* AsCuOPd (1 0 0) (P4/nmm), 3.9 Å film: PBEsol electron work function 5.18 eV
* α-cristobalite silica (0 0 1), 12.3 Å film: SCAN+rVV10 valence band maximum below the vacuum level 8.35 eV [measured: SiO2 (amorphous): ionisation energy 9.4 eV]
* CdHgS<sub>2</sub> (R3m), Al at the Hg position (Al<sub>Hg</sub>), 1 in 7: r2SCAN lattice constant a 4.178 Å, c lattice constant 20.30 Å, ⟨d⟩ from the doped site to its 4 NNs 2.281 Å, volumetric strain based on volume per atom -0.958 %
* CoFe<sub>3</sub>Mn<sub>4</sub>Ni<sub>4</sub>Pd<sub>4</sub> (P2/m): HSE06 net magnetization 1.92 μB per atom
* Ba<sub>2</sub>CuPtZn<sub>6</sub> (R-3m), Cd at the Zn position (Cd<sub>Zn</sub>), 1 in 18: SevenNet-0 (machine-learned potential) energy of substitution 0.09 eV
* fcc copper, substitutional Ta dopant (Ta<sub>Cu</sub>), 1 in 27: r2SCAN density of states within about 0.4 eV of the Fermi energy 0.422 states/eV per atom
* Co<sub>9</sub>Nb<sub>2</sub>W (R3m), neutral vacant Co site (Va<sub>Co</sub>) (site 3 of 3), 36-atom cell, from the pure elements: PET-OMat-S (machine-learned potential) formation energy 1.90 eV
* S<sub>2</sub>Se<sub>8</sub>Sn<sub>4</sub>Zr (Cm): r2SCAN+D3(BJ) formation energy -0.67 eV per atom
* Ni<sub>4</sub>Sc<sub>3</sub>Y (R-3m), neutral vacant Y site (Va<sub>Y</sub>), 32-atom cell: r2SCAN average outward movement of the atoms coordinating the defect site -0.053 Å, largest displacement of a host atom 0.193 Å
* RuSn2 (I4/mcm), Os substituting for Ru, 1 in 8: AM05 density of states within about 0.4 eV of the Fermi energy 0.664 states/eV per atom
* ScSnSr (1 0 0) (P4/nmm), 9.5 Å film: HSE06 calculated min. direct gap 0.233 eV
* Si<sub>3</sub>TiWZr<sub>3</sub> (P-6c2), Sc at the Zr position (Sc<sub>Zr</sub>), 1 in 12: HSE06 density of states within about 0.4 eV of the Fermi energy 0.418 states/eV per atom
* CoFeNiPt (R3m): r2SCAN lowest optical-branch frequency at the BZ center (negative for an imaginary mode) -107.6 cm⁻¹
* Ca<sub>3</sub>Cu<sub>4</sub> (R-3), Fe at the Cu position (Fe<sub>Cu</sub>) (site 1 of 3), 1 in 16: MACE-MPA-0 (machine-learned potential) energy of substitution 1.49 eV
* YSc3In2N6 (C2), neutral Sc vacancy (site 3 of 3), 36-atom cell, from the pure elements: r2SCAN+rVV10 (remark: doubtful: it includes the strain energy of another functional's geometry) formation energy 10.01 eV
* As<sub>3</sub>Mn<sub>4</sub>P (Pm): PBEsol V/N 13.0 Å3/atom